DFT results

PET-MAD-S 1.6 (machine-learned potential) predicts that Y3BiO4Se2 in Amm2 has a mean atomic volume of 17.8 A^3/atom.
PBEsol predicts that Hf3W3Al2C4 in P3m1 has a mean atomic volume of 13.4 A^3/atom.
LDA gives Y2CdSe4 in P3m1 (at a pressure of 1.5 GPa) a mean atomic volume of 30.7 A^3/atom.
PBE gives Zn2SSe in R3m a mean atomic volume of 21.8 A^3/atom.
MACE-MPA-0 (machine-learned potential) predicts that In3Cu5O4 in Cm (at 6 GPa) has a mean atomic volume of 15.2 A^3/atom.
AM05+U gives Ca2SnTiO6 in P4/mmm a mean atomic volume of 12.4 A^3/atom.
PBE predicts that WTiO4 in Cmmm (-1% uniaxial deformation along [100]) has a mean atomic volume of 11.0 A^3/atom.
LAK predicts that AgCuAl in P3m1 (at 9 GPa) has a mean atomic volume of 14.5 A^3/atom.
PBE gives ScPb2SbO6 in P4/mmm (P4/mmm order with 67% unlike pairs) a mean atomic volume of 13.8 A^3/atom.
GFN1-xTB (tight binding) gives In2PAs in Pmn21 a mean atomic volume of 27.3 A^3/atom.
GFN1-xTB (tight binding) predicts that CSi2N4 in P21/m (+2% uniaxial deformation along [010]) has a mean atomic volume of 9.5 A^3/atom.
PET-OMat-S (machine-learned potential) gives TiTaNi3Al3 in R3m a mean atomic volume of 13.8 A^3/atom.